First-principles data

CuLaSrTlO5 (P4mm, #99) by r2SCAN -> shortest Cu–O distance 1.89 Å, shortest Tl–O distance 2.06 Å, shortest La–O distance 2.51 Å, shortest Sr–O distance 2.68 Å
AgGa2 (P4/mmm) by r2SCAN -> imaginary part of the dielectric constant due to interband transitions at 3 eV 12, imaginary part of the dielectric constant due to interband transitions at 5 eV 5.0